DFT results

[rVV10] InSbS3 (C2/m, monoclinic), two-dimensional structure, 1 layer: IP = 6.08 eV